3C-carborundum, C-on-Si antisite defect complexed with substitutional P on the Si site (CSi–PSi), 3C polytype, charge +1, Cs symmetry, local vibrational mode: the 3rd highest of 6, mostly of atoms other than the defect's C and P, in a phonon gap by DFT-r2SCAN => modal kinetic energy fraction (one C at 1.72 Å from the defect C) 0.03